DFT results

Ga-Zn-O in the amorphous phase (Ga:Zn at. ratio 1:2), O vacancy (charge +1; the missing O was bonded to 1 Ga and 3 Zn; nearest metals Zn at 2.0 Å, Zn at 2.1 Å, Zn at 2.3 Å, Zn at 3.0 Å and Ga at 3.0 Å) by LAK on r²SCAN geometries (remark: not checked against measurements; a learned potential made the glass; this form is never the stable one in HSE06) => rms width of the whole ESR spectrum from In, Ga and H hyperfine coupling 1.5 mT, standard deviation of the full EPR spectrum due to In, Ga and H hyperfine splittings excluding the largest-contributing nucleus 0.7 mT, participation ratio (PR) of the spin density as a fraction of a roughly 160-atom cell 0.068
Si(110) with adsorbed H covering the rest of the surface, band of the bend of SiH bonded to three Si (8 modes per cell) at the reacting site after the step SiHCl3(g) → SiCl3* + H* (at two bonded surface atoms (bare Si and bare Si)), supercell cross-section 1.3 nm² by r²SCAN+rVV10 (remark: the product may have lower forms) => intensity-weighted band centre (harmonic) 633 cm^-1, vibrational wavenumber in the harmonic approximation with hydrogen exchanged for deuterium 473 cm^-1
CoAl (space group Pm-3m), freestanding 0.64-nm-diameter nanowire oriented along the [111] direction, 14 atoms per unit cell, composition Al7Co7 by r²SCAN on rescaled PBEsol geometries => electronic density of states at the Fermi energy, N(EF) 0.314 states/(eV atom)
4H-SiC, (P_Si + V_Si) complex, 4H polytype, charge -2, spin 1/2, on the hexagonal site of Si and the quasi-cubic site of Si, about C1 symmetry, nucleus: Si with 4 C at 1.83 to 1.91 Å, 1.83 Å from the atom with the most spin, the lower in isotropic coupling's size of 2 such by DD-PBE0 on HSE06 geometries (remark: the isotropic part lacks core polarization) => isotropic hyperfine interaction with the ²⁹Si nucleus 26.7 MHz, ²⁹Si anisotropic hyperfine parameter b (with A∥ = a + 2b) 0.50 MHz
surface-fluorinated wurtzite ZnO(10-10), θ(F) = 11.9 nm⁻², ligand transfer F* + Al(CH3)3 → CH3* + AlF(CH3)2, which hands CH3 to a top Zn atom (originally bonded to 4 F and 1 O; already with 1 CH3 in place of as many F; already 4.5 Å from its original site), 1.34 nm^2 surface supercell by r²SCAN+rVV10 (remark: the surface is metastable, as it has a lower form) => zero-point energy contribution to the activation energy from the adsorbed state 0.00 eV, zero-point vibrational energy correction to the TS energy, with separated reactants as the zero of energy 0.01 eV, zero-point vibrational energy correction to the adsorption energy before reaction 0.01 eV, ZPE(separated products) − ZPE(separated reactants) 0.02 eV
a-HfO2 (6.7 OH/nm²), reaction Hf(NEtMe)4 → HfC12H32N4(H)* (in which the surface's O-H bond parts, with what it took from the surface in brackets; Hf(NEtMe)4 = tetrakis(ethylmethylamido)hafnium) at a full inhibitor layer of butanethiol (bound by BuSH + OH* → C4H9S* + H2O; 3.3 per nm²), less one molecule per cell,, simulation cell cross-section 1.19 nm² by HSE06-D3(BJ)//r²SCAN+rVV10 (remark: not checked against measurements; from a constrained structure, not a true saddle; one patch of a glass that a learned potential made) => transition-state energy relative to the separated reactants -1.04 eV, activation barrier relative to the adsorbed state 0.20 eV, transition-state energy difference between the inhibited and uninhibited surfaces (inhibited − uninhibited, each at its best site) 0.71 eV
single krypton atom on a perfect, unsupported hexagonal SiO2 double layer by rev-vdW-DF2 on r²SCAN+rVV10 geometries (remark: r2SCAN+rVV10 missed its lab check on the few such cases measured) => energy of the physisorbed state relative to the separated adsorbate and surface -0.122 eV, energy at the minimum within the aperture relative to the separated gas and sheet 0.338 eV
methylated amorphous SiO2 with 2.8 Si-CH3/nm² and 1.4 OH/nm² (model of SiOCH), reaction OH* + toluidine → C7H8N* + H2O (toluidine = p-toluidine), supercell area 1.45 nm², p_gas = 10 Pa by transition-state theory on r²SCAN+rVV10 (remark: not checked against measurements; one patch of a glass that a learned potential made; the slab may have a lower form) => Arrhenius activation energy for desorption of the gaseous product at 250 °C 0.24 eV, log10 of the pre-exponential of the product desorption step in s⁻¹ at 250 °C 14.5, log10[k_des(product) (s⁻¹)] at 250 °C 12.1
gaseous ZnMe(OSiMe3)⁻, doublet, anion of: methyl(trimethylsiloxo)zinc by ωB97X-D3(BJ) (remark: the ion is at best metastable) => ZPE 4.056 eV
bare Mo(110), HfCl4 adsorbed on a full inhibitor layer of trimethoxy(propyl)silane (bound by Si(nPr)(OMe)3 → SiC5H13O2* + CH2O* + ½ H2; 2.0 per nm²), 1.54 nm² cell by r²SCAN+rVV10 (remark: it binds more strongly between the inhibitors) => minimum interatomic distance between Cl of the adsorbed molecule and H of the inhibitor layer 2.69 Å, precursor Hf height above the top non-hydrogen atom of the undisturbed layer 1.4 Å, Q_Bader(adsorbate) -0.02 e
amorphous indium gallium oxide (2:1 In:Ga) with one O replaced by N, site average by HSE06 (remark: a learned potential made the glass; not checked against measurements, and a related check on crystals missed; a single hole may be bound too weakly) => effective correlation energy U -0.06 eV
gas-phase reaction Si(OCH3)3(CH2CH2CH3) + SiH(OSiH3)3 → Si(OCH3)2(CH2CH2CH3)(Si(OSiH3)3) + CH3OH, second reactant: a molecular model of a hydride; surface modeled: silica by PW6B95-D3(BJ)//ωB97X-D3(BJ) (remark: not checked against measurements) => heat of reaction ΔH at 298 K 126.5 kJ/mol
gaseous Ru(NMe2)2, name: bis(dimethylamido)ruthenium by ωB97X-D3(BJ) => stockholder (Hirshfeld) charge on Ru 0.29 e, charge per NMe2 ligand (Hirshfeld) -0.14 e, Hirshfeld spin on Ru 1.77, Hirshfeld spin population summed over the atoms of each NMe2 ligand 0.12
interstitially dissolved N in the subsurface region of NiAl(110) terminated by Al and Ni, N coverage of 1.4 atoms/nm², most favorable site 2.15 to 4.3 Å beneath the surface by r²SCAN+rVV10 on rescaled rev-vdW-DF2 geometries (remark: the same calculation in rev-vdW-DF2 missed its lab check on pure metals) => energy change on absorbing one nitrogen atom from NH3 gas, leaving 3/2 H2 in the gas phase (negative if energy is released) 2.25 eV, energy relative to the N adatom 1.73 eV
a-In–Ga–Zn–O with cation ratio In:Ga:Zn = 1:3:2, Ga atom (neighbours O at 1.84, 1.85, 1.86 and 1.92 Å; nearest metal Zn at 2.82 Å; 4.86 Å from the defect) at an O vacancy holding one H (charge 0; as H on metal; the missing O was bonded to 1 Ga and 3 Zn; nearest metals Zn at 1.4 Å, Ga at 1.8 Å, Ga at 3.2 Å, Zn at 3.4 Å and Ga at 3.6 Å) by HSE06 on r²SCAN geometries (remark: not checked against measurements; a learned potential made the glass; this method's Ga and In couplings were 30 to 70% too small in two measured radicals; the isotropic part lacks core polarization; this form is never the stable one in HSE06) => ⁶⁹Ga Fermi-contact hyperfine constant 68.4 MHz, smallest-magnitude principal value of the ⁶⁹Ga hyperfine tensor 65.6 MHz, intermediate-magnitude ⁶⁹Ga A-tensor principal component 65.7 MHz, principal ⁶⁹Ga HFCC (largest in magnitude) 73.7 MHz
t-phase HfO2 (P42/nmc) with 12.5% B (cation-site basis) and 3.12% compensating O vacancies (O-site basis), 0 GPa, Hf28B4O62 quasirandom supercell, single configuration by LDA (remark: not checked against measurements; the tetragonal cell is distorted, and is tetragonal only on average) => theoretical band gap (counting any defect levels) 3.4 eV
a-In–Ga–Zn–O with cation ratio In:Ga:Zn = 5:1:6, In atom (bonded to 5 O; 3.09 Å from the defect) at interstitial H (charge +1; as a hydroxyl; nearest metals Zn at 2.4 Å, Zn at 2.4 Å, In at 2.5 Å, Zn at 2.8 Å and In at 2.9 Å) by r2SCAN (remark: such values missed their lab check, which had only other elements; a learned potential made the glass; the sign means little, as η is near 1) => ¹¹⁵In quadrupolar coupling constant C_Q 139 MHz, asymmetry parameter of the nuclear quadrupole interaction 0.96
amorphous InGaZnO4 quenched at 3 K/ps, In atom (with a share of the trapped electrons; neighbours O at 2.16, 2.26 and 2.43 Å; nearest metal Zn at 2.92 Å; 3.52 Å from the defect) at interstitial H (charge -1; as a hydroxyl; nearest metals Ga at 2.4 Å, In at 2.7 Å, Ga at 2.7 Å, In at 2.9 Å and Ga at 3.2 Å) by LAK on r²SCAN geometries (remark: such values missed their lab check, which had only other elements; a learned potential made the glass; it may ionize in a larger cell; metals trap two of the electrons, and in HSE06 such forms are almost never as stable as charge +1) => ¹¹⁵In quadrupolar coupling constant C_Q -299 MHz, asymmetry parameter of the nuclear quadrupole interaction 0.49
a-In–Ga–Zn–O with cation ratio In:Ga:Zn = 2:1:3, O atom (of a hydroxyl; neighbours Zn at 1.98 Å (which has 4 O), Zn at 2.00 Å (4 O), Zn at 2.09 Å (4 O); H at 1.022 Å; 1.02 Å from the defect) at interstitial H (charge +1; as a hydroxyl; nearest metals Zn at 2.3 Å, Zn at 2.3 Å, Zn at 2.7 Å, Zn at 2.7 Å and Ga at 2.8 Å) by LAK ΔSCF on r²SCAN geometries (remark: a learned potential made the glass; without the cell's charged background, about 0.2 eV higher per unit of positive charge) => core-electron binding energy shift ΔCEBE of O 1s from the O mean in the defect-free film 1.01 eV
5-atom Al cluster on the Cu(111) surface, adsorbed without reacting with the surface by RPBE (remark: the same calculation in r2SCAN+rVV10 missed its lab check; a larger cell may hold a lower, longer shape) => energy of the heaped or upright form less the flat-lying form 0.50 eV
Ni(CH3N(CH3)CHCH(CH3)O) adsorbate on NiSi2(111) with Si termination by rev-vdW-DF2 (remark: this method missed its lab check) => formation energy with Ni(s), CH4(g), H2O(g), NH3(g) and H2(g) as reference species 2.94 eV
a-In–Ga–Zn–O with cation ratio In:Ga:Zn = 10:1:1, In atom (bonded to 6 O at 2.15 to 2.27 Å), melt-quench model no. 1, without defects by r²SCAN with semicore states (remark: such values missed their lab check, which had only other elements; a learned potential made the glass) => ¹¹⁵In quadrupolar coupling constant C_Q 114 MHz
OH/H-terminated Ge(100)-(2×1) (one of each per dimer, all OH on the same side of the dimer row), band of the twist of CH2 bonded to C and N (mixed with the wag of CH2 bonded to C and N; the higher in wavenumber of 2 such; one mode per cell) at the reacting site after the step O-H* + Hf(NEtMe)4 → O-Hf(NEtMe)3* + HNEtMe, supercell cross-section 1.3 nm² by PBEsol (remark: not checked against measurements; the product may have lower forms; rough, from few k-points) => integrated IR absorption intensity per cell, summed over both in-plane polarisations 2.1 km/mol
ligand redistribution InCl3(g) + Al(C2H5)3(g) → In(C2H5)Cl2(g) + Al(C2H5)2Cl(g) by transition-state theory with Eckart tunneling on r²SCAN-D4//ωB97X-D3(BJ) (remark: not checked against measurements; in ωB97M-V at 300 °C it's limited by collisions, so only an upper bound; part of the path wasn't followed, so the barrier may be higher; overstated, as the saddle lies below the reactants) => log10 of the high-pressure-limit rate constant (cm³ molecule⁻¹ s⁻¹) at 100 °C -9.6, log10 of the high-pressure-limit rate constant (cm³ molecule⁻¹ s⁻¹) at 200 °C -9.5, log10 of the high-pressure-limit rate constant (cm³ molecule⁻¹ s⁻¹) at 300 °C -9.5, log10 of the high-pressure-limit rate constant (cm³ molecule⁻¹ s⁻¹) at 400 °C -9.5
Hf0.5Zr0.5O2:Ge (Pca2₁, Ge on 6.25% of cation sites), (111) film, +1% biaxial strain, Hf15Zr15Ge2O64 SQS cell, single domain, axis 1 = long axis, axis 3 ∥ P (fluorite reference) by r²SCAN+rVV10 (remark: not checked against measurements) => stiffness tensor element c44 84 GPa, stiffness tensor element c55 57 GPa, stiffness tensor element c66 102 GPa
H atom transfer from adsorbed (CH3)3CN to the Si-terminated Mo3Si(110) surface, leaving CH3C(CH2)(CH3)N* by optB88-vdW//rev-vdW-DF2 (remark: not checked against measurements) => ΔE_rxn (species adsorbed separately) 0.37 eV
silicon nitride wet-etch step in which aqueous F⁻ with NH4⁺ breaks the Si-N bond of the model cluster SiF3-NHSiH3, associative reaction path, 1 M etchant as a preformed complex, 3 added explicit waters by B3LYP-D4/C-PCM (remark: this method missed its lab check; ωB97M-V's Si-N barriers are far below those from measured etch rates) => Gibbs energy change at 25 °C on going from the structure at the foot of the ωB97M-V barrier to the one at its top 38.7 kJ/mol
a 3-atom Al cluster on monolayer 1T-PtSe2, unreacted with the surface by r²SCAN+rVV10 (remark: this method missed its lab check; rests on an intact structure that is metastable against reacting with the surface; the flat form isn't level) => energy of the heaped or upright form less the flat-lying form -0.05 eV
solid Zr(thd)3(NO3), molecular crystal (hypothetical), prototype: Hf analogue, space group: P-1, f.u. per primitive cell: 2, disorder: approximated by an ordered model by rev-vdW-DF2 => ρ 1.243 g/cm³
one oxygen atom incorporated on the silicon sublattice in the outermost plane of the silicon-terminated (111) face of CoSi2, O shifts off the site during geometry optimization by BEEF-vdW on rescaled rev-vdW-DF2 geometries (remark: the same calculation in rev-vdW-DF2 missed its lab check on pure metals; the thin clean slab is slightly more stable with its upper planes slid) => substitutional formation energy E_f (μ_O from gaseous H2O minus H2, μ_Si from bulk solid Si) 1.39 eV
asymmetric 38.8° grain boundary (-8 -11 10)/(16 -5 -2) (Σ95) in CsCl-type RuAl by RPBE (remark: not checked against measurements) => grain-boundary energy γGB 1.6 J m⁻²
Mn6 cluster adsorbed on the bare TiN(111) surface with Ti termination, lowest-energy structure found, unreacted with the surface by PBEsol (remark: the same calculation in r2SCAN+rVV10 missed its lab check; a larger cell may hold a lower, longer shape; the slab's magnetism may be an artefact) => energy gain per atom on clustering of isolated adatoms (positive if clustering is favorable) 0.48 eV, E_detach (one atom to an isolated adatom) 0.84 eV, cohesive energy per atom of the adsorbed cluster, including its bonding to the surface, vs. free atoms (positive = bound) 3.94 eV, energy required to break up into separate 4- and 2-atom clusters on the surface 1.10 eV, energy required to break up into separate 3- and 3-atom clusters on the surface 0.74 eV